Computed values

Within HSE06 on r2SCAN geometries, an In atom (bonded to 4 O; to 5 O without the defect; 2.47 Å from the defect) at an O vacancy holding one H (charge -1; as H on metal; the missing O was bonded to 1 In, 2 Ga and 1 Zn; nearest metals Ga at 1.8 Å, In at 2.5 Å, Ga at 2.5 Å, Zn at 2.7 Å and Zn at 2.9 Å) in amorphous InGaZnO4 of low density (5.53 g/cm³) (remark: such values missed their lab check, which had only other elements; a learned potential made the glass; it may ionize in a larger cell; metals trap two of the electrons, and in HSE06 such forms are almost never as stable as charge +1; includes a lasting rearrangement of the glass) is found to have a quadrupole coupling C_Q of ¹¹⁵In of -249 MHz.
Within DFT-HSE06, As on Si's site next to F on O's site in α-quartz SiO2 in P3221 (charge +1, spin 1/2, about C1 symmetry, nucleus: F with 1 Si at 1.58 Å, part of the defect, 2.97 Å from the atom with the most spin) (remark: this charge is never the stable one; in a test radical the isotropic part was over 25% off the all-electron value) is found to have an isotropic ¹⁹F hyperfine coupling a of 9.47 MHz and an axial ¹⁹F hyperfine coupling b (A∥ = a + 2b) of 2.40 MHz.